LiTlPo [P4/nmm] / r2SCAN shifted to the HSE06 gap with spin–orbit coupling / index of refraction at 589 nm for light polarized perpendicular to the c-axis: 3.97 / refractive index for 589 nm light polarised parallel to the c-axis: 4.32
MgSnO3 [I4/mcm] / r2SCAN shifted to the HSE06 gap / index of refraction at 589 nm for light polarized perpendicular to the c-axis: 1.93 / refractive index for 589 nm light polarised parallel to the c-axis: 1.91
RhClF8 [P-1] / r2SCAN+rVV10 shifted to the HSE06 gap / refractive index at 589 nm in a direction 15° from the b axis: 1.75 / 589 nm refractive index along an indicatrix axis inclined at 24° to a: 1.92 / principal index of refraction at λ = 589 nm with vibration direction 9° from c: 2.02
CdCoPu2O8 [Cmmm] / r2SCAN+U shifted to the HSE06 gap / index of refraction along a at a wavelength of 589 nm: 2.64 / n (E ∥ b, λ = 589 nm): 2.30 / refractive index for 589 nm light polarised parallel to the c-axis: 7.37
AgGa4S7 [Pmn21] / r2SCAN+rVV10 shifted to the HSE06 gap / index of refraction along a at a wavelength of 589 nm: 0.84 / n (E ∥ b, λ = 589 nm): 2.36 / refractive index for 589 nm light polarised parallel to the c-axis: 2.32
MnCrO3 [P-1] / r2SCAN+U shifted to the HSE06 gap / refractive index at 589 nm in a direction 52° from the b axis: 2.23 / 589 nm refractive index along an indicatrix axis inclined at 18° to a: 2.60 / principal index of refraction at λ = 589 nm with vibration direction 5° from c: 2.62
AcCrAsO6 [C2] / r2SCAN+U shifted to the HSE06 gap / principal index of refraction at λ = 589 nm with vibration direction 32° from c: 1.99 / n (E ∥ b, λ = 589 nm): 2.09 / 589 nm refractive index along an indicatrix axis inclined at 34° to a: 2.15
LiCu3S2 [Ibam] / r2SCAN shifted to the HSE06 gap / index of refraction along a at a wavelength of 589 nm: 2.55 / n (E ∥ b, λ = 589 nm): 2.58 / refractive index for 589 nm light polarised parallel to the c-axis: 2.78
Ti3GeO8 [C222] / r2SCAN shifted to the HSE06 gap / index of refraction along a at a wavelength of 589 nm: 2.27 / n (E ∥ b, λ = 589 nm): 2.28 / refractive index for 589 nm light polarised parallel to the c-axis: 2.27
NaMoO3(IO3) [P21] / r2SCAN shifted to the HSE06 gap / n (E ∥ b, λ = 589 nm): 1.99 / principal index of refraction at λ = 589 nm with vibration direction 27° from c: 2.07 / 589 nm refractive index along an indicatrix axis inclined at 14° to a: 2.15
C3H4N4Na2O7 [C2/c] / r2SCAN+rVV10 shifted to the HSE06 gap / n (E ∥ b, λ = 589 nm): 1.59 / refractive index for 589 nm light polarised parallel to the c-axis: 1.95 / refractive index at 589 nm normal to the bc plane: 2.48
CrPuO6 [C2] / r2SCAN+rVV10 shifted to the HSE06 gap / principal index of refraction at λ = 589 nm with vibration direction 37° from c: 1.98 / 589 nm refractive index along an indicatrix axis inclined at 32° to a: 2.38 / n (E ∥ b, λ = 589 nm): 2.49
Mg14NiMnO16 [P4/mmm] / r2SCAN+U shifted to the HSE06 gap / index of refraction at 589 nm for light polarized perpendicular to the c-axis: 1.74 / refractive index for 589 nm light polarised parallel to the c-axis: 1.76
Cu2HgGeSeS3 [Cm] / r2SCAN shifted to the HSE06 gap / n (E ∥ b, λ = 589 nm): 3.22 / 589 nm refractive index along an indicatrix axis inclined at 3° to a: 3.28 / refractive index approximately perpendicular to (001) at a wavelength of 589 nm: 3.38
Na2Pb3ThS6 [C2/m] / r2SCAN+rVV10 shifted to the HSE06 gap / index of refraction along a at a wavelength of 589 nm: 2.88 / n (E ∥ b, λ = 589 nm): 2.88 / RI (λ = 589 nm, ⊥ ab plane): 3.02
CsIBr4 [C2/c] / r2SCAN+rVV10 shifted to the HSE06 gap / principal index of refraction at λ = 589 nm with vibration direction 13° from c: 2.22 / n (E ∥ b, λ = 589 nm): 2.39 / 589 nm refractive index along an indicatrix axis inclined at 19° to a: 2.78